Compound	Symmetry	Method	Remark	Formation energy per atom [eV/atom]
MoReSe₄	P6̄m2, no. 187	LDA	doubtful: it includes the strain energy of another functional's geometry	-0.40
TaNbSi₂	R3̄m, no. 166	PET-OMAD-S (machine-learned potential)	-	-0.21